{"compound": "anatase (titanium dioxide)", "system": "Cr_Ti, total magnetic moment 2 μB for q = +2 and 1 μB for q = +1", "method": "DD-r²SCAN", "remark": "the same atoms are lower as another defect; the spin is unsure; other motions may carry the capture; from an extrapolated curve; such barriers missed their lab check, and real ones can be far lower", "Marcus activation energy for electron capture by the defect in charge state +2 [eV]": 0.62}
{"compound": "clean m-HfO₂(001)", "system": "surface Hf atom (bonded to 6 O; 0.8 Å below the adsorbate-free surface's top heavy atom) beside intact adsorbed CHF3, 0.95 nm⁻² coverage", "method": "r²SCAN ΔSCF on r²SCAN+rVV10 geometries", "remark": "its lab check passed, but had no case like this; the surface is metastable, as it has a lower form; its calibration, in a metal, may not carry over; a bond of the surface opens; less sure for a transition metal in a compound", "Hf 4f7/2 core-level binding energy (CLBE, from the surface's pre-adsorption vacuum level, aligned to one measured peak) [eV]": 21.91}
{"compound": "CO-precovered Ru(0001) (9.8 CO per nm²) with adsorbed CH₃CHOH", "system": "surface cell area 1.02 nm²", "method": "optB88-vdW//rev-vdW-DF2", "remark": "the same calculation in rev-vdW-DF2 missed its lab check on clean surfaces; includes a transfer of charge that depends on the cell, and is probably overstated", "formation energy w.r.t. CH₄(g) + H₂O(g) + H₂(g) [eV]": 1.25}
{"compound": "θ-TaN(0001), with a full layer of NH in the places of the next N", "system": "Si atom (in C3H9Si; bonded to 3 C, and to N of the surface) of the adsorbed product of the step N-H* + SiMe3(NMe2) → N-SiMe3* + HNMe2, 1.12 nm⁻² coverage", "method": "r²SCAN ΔSCF on r²SCAN+rVV10 geometries", "remark": "its lab check passed, but had no case like this; an idealized termination; the program warned about the relaxation's electronic state; the slab is probably too thin, so it may be 0.4 eV off; the product may have lower forms; the hole is probably overscreened in this small cell", "Si 2p3/2 binding energy (referenced to the Fermi level, calibrated to one measured line) [eV]": 100.41}
{"compound": "SiO₂/GaN (polar faces)", "system": "O atom (bonded to 2 Si at 1.72 to 1.80 Å and 1 Ga at 1.96 Å; 0.8 Å from the defect's centre; 1.4 Å into the amorphous SiO2 from the interface at the N face (000-1) of GaN) at an O vacancy (charge +2; 1.7 Å into the amorphous SiO2 from the interface at the N face (000-1) of GaN) in a stack", "method": "HSE06 ΔSCF", "remark": "atoms' shifts narrowly missed their lab check; one small model of the interface; atoms move off their sites", "O 1s core-level shift (CLS) referenced to the same atom in the defect-free cell [eV]": 3.85}
{"compound": "amorphous Ga-Zn oxide (Ga:Zn = 1:1)", "system": "Ga atom (bonded to 4 O; 3.66 Å from the defect) at an O vacancy (charge +2; the missing O was bonded to 2 Ga and 1 Zn; nearest metals Zn at 2.1 Å, Ga at 2.1 Å, Ga at 2.5 Å, Ga at 3.1 Å and Ga at 3.7 Å)", "method": "HSE06 on r²SCAN geometries", "remark": "such values missed their lab check; a learned potential made the glass; includes a lasting rearrangement of the glass", "⁷¹Ga NMR quadrupolar coupling parameter C_Q [MHz]": -14.0}
{"compound": "HfSiO4", "space_group": "I41/amd", "system": "Sn on Hf's site, charge -1, spin 1/2, about D2d symmetry", "method": "DFT-HSE06", "remark": "this charge is never the stable one", "spin population summed over all Hf atoms [electrons]": 0.01, "spin population summed over all O atoms [electrons]": 0.51, "spin population summed over all Si atoms [electrons]": 0.03, "spin population summed over all Sn atoms [electrons]": 0.45}
{"compound": "a single Ta adatom at an A step (with a square microfacet) of Ir(111)", "method": "RPBE", "remark": "the same calculation in r2SCAN+rVV10 missed its lab check on metal adatoms", "E_ads at the step foot (vs. free atom, negative = bound) [eV]": -8.905}
{"compound": "adsorbed CH₃CH(CH₃)NCHCH₃ on Ni–Si-terminated NiSi(010) (lattice constants ordered b < a < c)", "method": "optB88-vdW//rev-vdW-DF2", "remark": "the same calculation in rev-vdW-DF2 missed its lab check on binding energies", "Gibbs adsorption energy within the harmonic approximation at 200 °C and 10 Pa [eV]": -0.74, "Gibbs adsorption energy within the harmonic approximation at 300 °C and 10 Pa [eV]": -0.44, "Gibbs adsorption energy within the harmonic approximation at 400 °C and 10 Pa [eV]": -0.14}
{"compound": "hydrolytic scission of the Si–O linkage of Si(NH₂)₂(OH)-OSiH₃, a molecular model of silicon oxynitride, facilitated by NH₃ in aqueous medium", "system": "associative attack at 1 molar etchant, with 3 more water molecules included explicitly", "method": "ωB97M-V/C-PCM//B3LYP-D4", "remark": "this method missed its lab check", "relative Gibbs energy of the pre-reactive complex (25 °C, separated reactants as zero) [kJ mol⁻¹]": 35.6, "G(TS1) − G(separated reactants) for Si–O bond formation with H transfer at 25 °C [kJ mol⁻¹]": 60.2, "Gibbs energy change from the separated reactants to the first intermediate (adduct) at 25 °C [kJ mol⁻¹]": 31.2, "free energy of the hydrogen-transfer transition state TS2 with respect to the isolated reactants at 25 °C [kJ mol⁻¹]": 44.1, "Gibbs energy ΔG of the 2nd intermediate (addition complex) relative to the infinitely separated reactants at 25 °C [kJ mol⁻¹]": 2.0, "ΔG(TS3, 2 H transfers) vs. separated reactants at 25 °C [kJ mol⁻¹]": 45.0}
{"compound": "tetragonal dititanium nitride", "space_group": "P4₂/mnm", "system": "boron trapped by the nitrogen vacancy, B adjacent to 6 Ti, counting the cost of creating the vacancy, α-rhombohedral boron as B source, pure N as sink for the removed atom", "method": "PBEsol on rescaled r²SCAN geometries", "remark": "not checked against measurements", "solution energy E_sol excluding zero-point energy [eV]": 3.41}
{"compound": "reactant adduct in the vapor-phase protolysis step MoO(NH₂)Cl₃ + NH₃ → MoO(NH₂)₂Cl₂ + HCl", "system": "S = 0", "method": "ωB97X-D3(BJ)", "Mo-Cl bond length (bond that breaks during the reaction) [Å]": 2.46, "MBO of the Mo–Cl bond that breaks in the reaction": 0.89, "H-N bond length (bond that breaks during the reaction) [Å]": 1.02, "MBO of the H–N bond that breaks in the reaction": 0.95, "molybdenum–nitrogen distance for the bond that the reaction forms [Å]": 2.28, "MBO(Mo–N) for the bond formed during the reaction": 0.48}
{"compound": "W_Zn-doped Zn₂SnO₄ (P₄₁₂₂) at 6.25% site fraction, 1.5×10²¹ W/cm³", "system": "neutral dopants in a periodic supercell, site with 6 O neighbours, lattice fixed at the undoped host's r2SCAN values, site symmetry 2", "method": "DFT-r2SCAN", "remark": "the same calculation in HSE06 missed its lab check", "relative shift in the optical (conductivity) effective mass caused by the spin–orbit interaction (undoped host, rigid-band model, matched electron concentration) [%]": 0.0}
{"compound": "SiO₂ on the (0001) and (000-1) surfaces of 4H-SiC", "system": "C atom (bonded to 4 Si at 1.87 to 1.88 Å; 3.2 Å from the defect's centre; 3.8 Å into the 4H-SiC from the interface at the Si face (0001) of 4H-SiC) at a C vacancy (charge 0; 6.4 Å into the 4H-SiC from the interface at the Si face (0001) of 4H-SiC) in a stack", "method": "r²SCAN ΔSCF on HSE06 geometries", "remark": "atoms' shifts narrowly missed their lab check; one small model of the interface", "C 1s XPS chemical shift from the mean binding energy in the defect-free 4H-SiC interior [eV]": -0.11}
{"compound": "amorphous SiO₂ with 4.1 nm⁻² Si-CH₃", "system": "one impact of a neutral 25 eV Ar atom, normal incidence, trajectory passing 0.98 Å from a H atom 1.2 Å above the top and 1.54 Å from a H atom 1.4 Å above the top, slab at 0 K, depth measured down from the host's highest atom, negative above it", "method": "r²SCAN molecular dynamics", "remark": "the total energy wasn't well conserved; one trajectory, not a mean; a learned potential made the glass", "PE gain (t = 45.2 fs) [eV]": 9.48, "PE gain (t = 47.5 fs) [eV]": 10.72, "PE gain (t = 124 fs) [eV]": 10.79, "PE gain (t = 255.5 fs) [eV]": 9.83, "PE gain (t = 389.3 fs) [eV]": 7.85, "PE gain (t = 567.9 fs) [eV]": 5.10}
{"compound": "gaseous TiCl4(thf)⁻", "system": "doublet, anion of: tetrachloro(tetrahydrofuran)titanium", "method": "ωB97X-D3(BJ)", "zero-point vibrational energy [eV]": 3.398}